Computed values

RhMn3Te8 (R-3m, No. 166); r2SCAN+SOC; Mn orbital moment for magnetization along the c axis 0.058 Bohr magnetons; orbital moment μ_L of Mn for spins parallel to the a axis 0.056 Bohr magnetons